Ta substituting for Cu at the Σ5 (210)[001] symmetric tilt grain boundary in fcc Cu, one Ta atom per 0.14 nm² of boundary, pulled along its normal at 0 K with the lateral lattice held, 30-site bicrystal 3.6 Å across at its narrowest with boundaries 12 Å apart, strain counted from the clean bicrystal's length, tension positive by r2SCAN → normal stress at 0% strain -6.4 GPa, normal stress at 3% strain 0.7 GPa, normal stress at 6% strain 6.6 GPa, normal stress at 9% strain 11.4 GPa, normal stress at 12% strain 15.2 GPa, normal stress at 15% strain 18.0 GPa